- As on the Si site at the (131) twin boundary in C54 TiSi₂, on the Si site 0.5 Å from the boundary plane, 1 solute atom per 0.73 nm², a < b < c setting: r²SCAN (remark: not checked against measurements) segregation energy from a substitutional site in bulk TiSi2 (negative if bound) 0.06 eV
- splitting of surface-bound SiH₂N(C(CH₃)(NCH₃))(CH₃) into surface-bound SiHN(C(CH₃)(NCH₃))(CH₃) and one hydrogen adatom on the (111) face of copper: RPBE//rev-vdW-DF2 (remark: not checked against measurements) reaction energy (each species adsorbed separately) 0.18 eV